DFT results

Task: estimate the r2SCAN+rVV10 result for Co2CrSe4 (space group P-42m) (remark: doubtful).
Answer: net magnetization 0.5 μB per atom

Task: estimate the r2SCAN+SOC result for EuAgSeF (space group P4/nmm) (+3% uniaxial strain along [110], other dimensions held).
Answer: net magnetization 1.7 μB per atom

Q: What does r2SCAN+D3(BJ) give for S7Sn3TeV (space group P3m1) (using the Sn3ZrS7Te cell parameters)?
A: The net magnetization is 0.1 μB per atom.

Q: What does TM give for Fe2Si (space group P-3m1) (+1% isotropic strain within the (0001) plane)?
A: The net magnetization is 0.7 μB per atom.

Q: What does LDA give for Ti4S3O3 (space group C2)?
A: The net magnetization is 0.0 μB per atom.

Q: What does r2SCAN give for AgRuVZn (space group F-43m) (using the VRuRhZn cell parameters)?
A: The net magnetization is 0.4 μB per atom.

Q: What does OFR2 give for CoNiPt (space group Imm2)?
A: The net magnetization is 0.9 μB per atom.

Task: estimate the PBEsol result for Fe3Ge2Sn (space group P6/mmm).
Answer: net magnetization 0.6 μB per atom

Q: What does WC give for D019 InNi3 (+4.5% isotropic strain within the (11-20) plane)?
A: The net magnetization is 0.1 μB per atom.

Task: estimate the LAK result for Ba2CrO5SV (space group I4mm) (remark: not the ground state).
Answer: net magnetization 0.3 μB per atom

Task: estimate the r2SCAN result for Gd3OSc (space group Pm-3m) (+2.4% isotropic strain within the (001) plane) (remark: not the ground state).
Answer: net magnetization 4.9 μB per atom

Task: estimate the TM result for CoFeSiTa (space group F-43m).
Answer: net magnetization 0.5 μB per atom